First-principles data

crystal	space group	system	functional	remark	result
the reaction Hacac* → acac* + H* on Al-terminated Ni2Al3(10-11)	-	Hacac: acetylacetone (enol), acac: acetylacetonate	optB88-vdW//rev-vdW-DF2	the same calculation in rev-vdW-DF2 missed its lab check	forward activation barrier from the adsorbed reactant 1.14 eV; transition-state energy relative to the gas-phase reactant -1.83 eV
4H-carborundum	-	F–C defect pair (F_i–C_i), 4H polytype, charge -2, Cs symmetry, local vibrational mode: the only one found about its light atoms, mainly a stretch of C-C	r2SCAN	further local modes may be missing	fraction of the mode's kinetic energy localized on the defect's C atom 0.49; squared amplitude of the mode's normalized mass-weighted eigenvector on one C atom 1.44 Å from the defect's C 0.46; angle between the c axis and the displacement of the defect C atom 77 °
a-InGaZnO4 cooled at a rate of 3 × 10¹² K/s	-	O atom (bonded to 2 In and 1 Ga at 1.81 to 2.17 Å), quenched sample no. 6, free of defects	HSE06 on r²SCAN geometries	such values missed their lab check; a learned potential made the glass	¹⁷O quadrupolar coupling constant C_Q 4.24 MHz
atomic N adsorbed on Al/Co-terminated CoAl(110) precovered with 14.3 O per nm²	-	0.91 nm² cell	optB88-vdW//rev-vdW-DF2	the same calculation in rev-vdW-DF2 missed its lab check on clean surfaces; the surface itself rearranges; the layer rearranges into a lower form than its reference; an adsorbed state may be short-lived; may include a further rebuilding of the surface; the layer is metastable	formation energy ΔE_f with respect to gaseous NH3 and H2 0.21 eV; adsorption energy relative to that on the clean surface (positive = destabilized) 0.20 eV
intermediate of water-mediated Ge-Si bond cleavage in GeF3-SiH3 (SiGe cluster model) in aqueous solution	-	3 further explicit waters, in pure water, associative path; at this point: adduct	B3LYP-D4/C-PCM	-	Ge–O distance to the incoming group 1.826 Å; new bond–leaving group bond angle 129 °
gallium mononitride (GaN)	-	Mn–Mg defect pair (MnGa–MgGa), defect charge +1, total spin 1, approximate point group Cs	PBEsol on HSE06 geometries	-	total net spin on gallium atoms 0.12 electrons; total net spin on magnesium atoms 0.01 electrons; total net spin on manganese atoms 1.76 electrons; total net spin on nitrogen atoms 0.11 electrons
ordered GeSe0.75S0.25	P-1	Ge-site Ir (IrGe), ordered alloy, Wyckoff position 2i with 1 S and 2 Se neighbors at an average distance of 2.53 Å	HSE06	spin-orbit coupling matters here, and is left out; less sure for a partly filled d or f shell; a charge may not be stable	(+1/0) donor level above the valence band 0.68 eV; (+1/0) donor level below the conduction band 0.78 eV; (0/-1) acceptor level above the valence band 0.79 eV; (0/-1) acceptor level below the conduction band 0.68 eV; (-1/-2) double acceptor level above the valence band 1.17 eV; (-1/-2) double acceptor level below the conduction band 0.30 eV
monoclinic HfO2	P21/c	In on Hf's site next to Ta on Hf's site, charge +1, spin 1/2, about C1 symmetry, nucleus: In with 7 O at 2.11 to 2.37 Å, part of the defect, 2.2 Å from the atom with the most spin	HSE06	the isotropic part lacks core polarization	isotropic part of the ¹¹⁵In hyperfine interaction -67.5 MHz; anisotropic ¹¹⁵In hyperfine interaction constant b (A∥ = a + 2b) -1.71 MHz
ruthenium monosilicide (RuSi)	Pm-3m	Pd diffusion by exchange with a vacancy, on the Si sublattice, in a pair with one Si vacancy	RPBE on r²SCAN geometries	the same calculation in r2SCAN missed its lab check; may not be converged with the cell's size	activation energy of diffusion at a fixed vacancy concentration 2.88 eV
AbC CbA-stacked SnSSe/ZrSe2 heterobilayer with SnSSe on top, ordered Se-Sn-S from the bottom	-	stacking order: bottom → top, anions: uppercase, in-plane lattices: strained to match	optB86b-vdW	not checked against measurements	electrostatic potential offset between vacuum plateaus (top minus bottom) -241.5 mV
amorphous In-Zn mixed oxide with a molar In-to-Zn ratio of 1:5	-	O atom (bonded to 1 In and 2 Zn; to 1 In and 3 Zn without the defect; 3.05 Å from the defect) at an O vacancy holding one H (charge +1; as H on metal; the missing O was bonded to 1 In and 3 Zn; nearest metals In at 2.0 Å, Zn at 2.1 Å, Zn at 2.3 Å, Zn at 3.1 Å and Zn at 3.2 Å)	r2SCAN	not checked against measurements; a learned potential made the glass; without the cell's charged background, about 0.2 eV higher per unit of positive charge; with the core hole its sign may differ	initial-state O 1s core-level binding energy shift relative to the O average in the defect-free film -0.13 eV; O 1s BE shift (initial state only, same atom, defective minus pristine) -0.03 eV
NbAl3	I4/mmm	Sb migration by the vacancy mechanism, on Al's site, paired with a vacancy of Al	r2SCAN	-	Bader atomic charge of antimony in the transition-state configuration -1.31 e; μ(Sb) at the transition state 0 μ_B; transition-state relaxation volume 4.3 Å^3; minimum Sb-Al distance at the transition state 2.79 Å; minimum Sb-Nb distance at the transition state 2.84 Å
gallium sesquioxide (Ga2O3)	C2/m	β-Ga2O3 structure, b < c < a, β = 104°, uniaxial strain perpendicular to (010), in-plane lattice parameters fixed	HSE06 on r²SCAN geometries	past the first instability in r2SCAN; on a coarse k-mesh that may miss the band edges	E_g at σ_max(r2SCAN) 2.16 eV
W(110) slab with a p(2×1) array of O adatoms in threefold-coordinated hollows (½ monolayer)	-	Cl atom (bonded to 3 W of the surface) of reacted MoO2Cl2 (split into ClMoO2 (on W) and Cl (on W)), θ = 0.88 nm⁻²	RPBE ΔSCF on r²SCAN+rVV10 geometries	its lab check passed, but had no case like this; other products may be lower	Cl 2p3/2 core-level binding energy (CLBE, Fermi-level reference, aligned to one measured peak) 199.23 eV
clean (110) surface of GaP	-	reaction GeH4(g) → GeH3* + H* (dissociative adsorption; GeH3 goes to the Ga atom and H to the P atom) at two bonded surface atoms (bare Ga and bare P), A_cell = 1.25 nm²	r²SCAN+rVV10	charges from the smooth valence density	Σq_Bader over the gas-derived atoms at the TS -0.13 e; Q_Bader (gas-derived atoms, adsorbed products) -0.51 e
added oxygen atom in amorphous Cu50Zr50	-	averaged over cells, excluding ZPE	PBEsol on rescaled r²SCAN geometries	not checked against measurements; a site's energy may be too low, if the glass itself settled; a most stable site has a host atom moved to another place, and a lower one may have been missed; for H in metallic glasses such barriers are mostly above the measured ones; a learned potential made the glass	activation energy for diffusion 1.91 eV